DFT results

Q: What does ωB97X-D3(BJ) give for the transition state of the gas-phase protolysis Ir(acac)(CO)2 + HN(CH3)2 → Ir(N(CH3)2)(CO)2 + Hacac (singlet path; Hacac: acetylacetone (enol), acac: acetylacetonate)?
A: The length of the forming H–O bond is 0.99 angstrom and the Mayer bond order of the forming H-O bond is 0.81.

Task: estimate the ωB97X-D3(BJ) result for the precursor complex in the gas-phase formation of Si(OCH₃)₂(CH₂CH₂CH₃)(OSi(OSiH₃)₃) and CH₃OH from Si(OCH₃)₃(CH₂CH₂CH₃) and Si(OH)(OSiH₃)₃ (singlet; second reactant: a molecular model of a lone silanol; surface modeled: silica).
Answer: r_H–O (bond formed during the reaction) 1.79 angstrom and H-O Mayer bond order (bond formed by the reaction) 0.05

Q: What does ωB97X-D3(BJ) give for the transition state of the gas-phase reaction CoCp(CO) + Si(OH)2(OSiH3)2 → CoH(OSi(OH)(OSiH3)2)Cp(CO) (triplet path; second reactant: a molecular model of a geminal silanol; surface modeled: silica)?
A: The r(H–O) for the bond being broken is 1.63 angstrom, the breaking-bond H-O MBO is 0.12, the length of the forming Co–H bond is 1.46 angstrom, the Mayer bond order of the forming Co-H bond is 0.67, the length of the forming Co–O bond is 2.02 angstrom and the Mayer bond order of the forming Co-O bond is 0.49.

Task: estimate the ωB97X-D3(BJ) result for the reactant complex of the gas-phase protolysis Cu(acac)2 + CH3OH → Cu(CH3O)(acac) + Hacac (doublet; Hacac: acetylacetone (enol), acac: acetylacetonate).
Answer: r_H–O (bond formed during the reaction) 2.63 angstrom and H-O Mayer bond order (bond formed by the reaction) 0.00

Q: What does ωB97X-D3(BJ) give for the precursor complex in the gas-phase formation of Si(CH₃)₃(OB(OSiH₃)₂) and CH₃OH from Si(CH₃)₃(OCH₃) and B(OH)(OSiH₃)₂ (singlet; second reactant: a molecular model of boron's hydroxyl; surface modeled: silica)?
A: The r_H–O (bond formed during the reaction) is 1.75 angstrom and the H-O Mayer bond order (bond formed by the reaction) is 0.07.

Task: estimate the ωB97X-D3(BJ) result for the product complex of the gas-phase silylation Ru(acac)2(CO)2 + SiH4 → Ru(SiH3)(acac)(CO)2 + Hacac (singlet; Hacac: acetylacetone (enol), acac: acetylacetonate).
Answer: r_H–O (bond formed during the reaction) 1.00 angstrom and H-O Mayer bond order (bond formed by the reaction) 0.88

Q: What does ωB97X-D3(BJ) give for the gas-phase reaction H2O + Si(O)(OSiH3)2 → Si(OH)2(OSiH3)2 (second reactant: a molecular model of a silanone, which is an Si=O; surface modeled: silica)?
A: The distance in the product between the formerly bonded H and O atoms is 3.50 angstrom, the Mayer bond order between the formerly bonded H and O atoms in the product is 0.00, the length of the newly formed H–O bond in the product is 0.96 angstrom, the H–O Mayer bond order in the product (new bond) is 0.93, the length of the newly formed Si–O bond in the product is 1.63 angstrom and the Si–O Mayer bond order in the product (new bond) is 1.30.

Task: estimate the ωB97X-D3(BJ) result for the gas-phase reaction CH3CH2OH + cyclo[OSiH2OSiH2OSiH2] → CH3CH2OSiH2OSiH2OSiH2OH (second reactant: a molecular model of a siloxane ring of three Si; surface modeled: silica).
Answer: length of the reacting H–O bond in the first reactant 0.96 angstrom, BO_Mayer(H–O) of the reacting bond in reactant 1 0.98, r(Si-O) for the reacting bond of reactant 2 1.64 angstrom, Mayer bond order in reactant 2 of the Si–O bond involved in the reaction 1.11 and q_Hirshfeld(Si) at the reaction site in reactant 2 0.51 e

Task: estimate the ωB97X-D3(BJ) result for the gas-phase reaction MoOCl4 + SiF(OH)(OSiH3)2 → Mo(OSiF(OSiH3)2)(OH)Cl4 (second reactant: a molecular model of a silanol beside a fluoride; surface modeled: silica).
Answer: distance in the product between the formerly bonded H and O atoms 3.40 angstrom, Mayer bond order between the formerly bonded H and O atoms in the product 0.00, length of the newly formed Mo–O bond in the product 1.80 angstrom, Mo–O Mayer bond order in the product (new bond) 1.10, length of the newly formed H–O bond in the product 0.97 angstrom and H–O Mayer bond order in the product (new bond) 0.92

Q: What does ωB97X-D3(BJ) give for the first-order saddle point on the gas-phase potential energy surface for Si(CH₃)₃(OCH₃) + HOSiH₂OSiH₂OH → Si(CH₃)₃(OSiH₂OSiH₂OH) + CH₃OH (singlet path; second reactant: a molecular model of a pair of neighbouring silanols; surface modeled: silica)?
A: The length of the forming H–O bond is 1.04 angstrom and the Mayer bond order of the forming H-O bond is 0.71.

Task: estimate the ωB97X-D3(BJ) result for the reactant complex of the gas-phase protolysis Al(CH3CH(CH3)O)(CH3)2 + HCl → Al(CH3)2Cl + CH3CH(CH3)OH (singlet).
Answer: r_H–O (bond formed during the reaction) 1.68 angstrom and H-O Mayer bond order (bond formed by the reaction) 0.08

Q: What does ωB97X-D3(BJ) give for the transition state of the gas-phase reaction CH3C(O)OH + Si(OH)3(Si(OH)3) → SiH(OH)3 + Si(OH)3(OC(O)(CH3)) (singlet path; second reactant: a molecular model of an oxygen vacancy, which is an Si-Si bond; surface modeled: silica)?
A: The r(H–O) for the bond being broken is 1.10 angstrom, the breaking-bond H-O MBO is 0.61, the length of the breaking Si–Si bond is 2.70 angstrom, the Si-Si Mayer bond order (breaking bond) is 0.63, the length of the forming H–Si bond is 1.98 angstrom and the Mayer bond order of the forming H-Si bond is 0.33.